First-principles data

According to ωB97X-D3(BJ), the reaction of WBr5 with PH3 to form W(PH2)Br4 and HBr in the gas phase has a new W–P bond length in the first product of 2.32 Å, a Mayer's bond order for the new tungsten-phosphorus bond in the first-listed product of 1.38, a q_Hirshfeld(W) in product 1 of 0.32 e, a H-Br distance (new bond, second product) of 1.42 Å and a Mayer bond order of the new H-Br bond in the second product of 0.99.